First-principles data

- interstitial H in a TiN(001)/m-ZrO2(010)/TiN(001) stack with an excess of 5.5 O per nm², 3.3 Å inside the electrode from interface 1, 9.2×10¹³ per cm²: DFT-HSE06 (remark: one site in one model; only metastable here) Bader charge of the H atom -0.41 e